Calculated properties

1. α-cristobalite SiO2(101) with 4.9 NH2 per 100 Å², etch step (*O)SiF3 + Cl2(g) → *OCl + SiClF3(g) (Cl2 breaking the last Si-O back bond; once the site has reacted with 2 HF), 1.63 nm² cell: r²SCAN+rVV10 (remark: not checked against measurements; the surface is metastable, as it has a lower form) adsorption energy before reaction (negative if bound) -0.55 eV, reaction energy (from the separated reactants to the separated products) 1.52 eV, reaction energy (from the separated reactants to the adsorbed products, before desorption) 1.16 eV, desorption energy of the gaseous product 0.37 eV